Computed values

When monatomic tungsten adsorbed on the Si-terminated (112) facet of tetragonal-phase WSi2 after adsorption of 14.5 fluorine atoms per square nanometer (1.24 nm² of surface per periodic cell) is calculated with rev-vdW-DF2 (remark: the surface itself rearranges; the layer rearranges into a lower form than its reference; an adsorbed state may be short-lived; the layer has a lower arrangement that the search missed; may include a further rebuilding of the surface), the shortest interfacial W–Si bond, adsorbate W to surface Si is 2.47 Å and the shortest bond between an W atom of the adsorbate and an W atom of the surface is 2.53 Å.